Simulation summary

- hexagonal InTi4SiC2(11-20) surface (space group P-6m2), 6.1 Å film: vdW-DF2 (remark: doubtful: it includes the strain energy of another functional's geometry) surface energy 1.91 J/m²
- Pt$_{3}$Zn$_{2}$ (10$\bar{1}$1) (space group R$\bar{3}$m, no. 166), 7.3 Å slab: SevenNet-l3i5 (machine-learned potential) surface energy 1.49 J/m²
- CmCl$_{3}$ (0001) (space group P6$_{3}$/m, no. 176), 8.2 Å slab: HISS (remark: doubtful: it includes the strain energy of another functional's geometry) surface energy 0.33 J/m²
- Fe$_{3}$Co$_{3}$Pt$_{2}$Ni$_{2}$ (110) (space group P4mm, no. 99), 7.9 Å slab: SevenNet-l3i5 (machine-learned potential) surface energy 2.37 J/m²
- Zr$_{3}$AuC (110) (space group Cmcm, no. 63), 9.7 Å slab: HSE06 (remark: doubtful: it includes the strain energy of another functional's geometry) surface energy 2.12 J/m²
- Al$_{5}$As$_{2}$Sb$_{3}$ (11$\bar{2}$0) (space group R3m, no. 160), 4.2 Å slab: LDA (remark: doubtful: it includes the strain energy of another functional's geometry) surface energy 0.62 J/m²
- Ti$_{8}$In (100) (space group I4/mmm, no. 139), 13.3 Å slab: r2SCAN surface energy 2.26 J/m²
- Ca$_{4}$FeO$_{5}$ (100) (space group I4/m, no. 87), 3.7 Å slab: r2SCAN (remark: doubtful: the reference from which the result counts may be unsound) surface energy 0.90 J/m²
- Hägg carbide chi-Fe$_{5}$C$_{2}$ (001), 12.2 Å slab: PBEsol surface energy 3.07 J/m²
- Y$_{6}$Al$_{2}$N (111) (space group Fm$\bar{3}$m, no. 225), 16.4 Å slab: HSE06 (remark: doubtful: it includes the strain energy of another functional's geometry) surface energy 1.05 J/m²
- Zr$_{8}$Si (001) (space group I4/mmm, no. 139), 8.4 Å slab: PBEsol surface energy 1.73 J/m²
- PbSn$_{5}$Se$_{6}$ (010) (space group C2/m, no. 12), 19.0 Å slab: PBEsol surface energy 0.41 J/m²